DFT results

formula, space group, method, result
YGaN2, P4/mmm, PET-MAD-S 1.6 (machine-learned potential), B0 179 GPa
Ag1 Cd1 O4 V1, Pnma, DFT-r2SCAN, largest local magnetic moment (spin contribution) 0.000 Bohr magnetons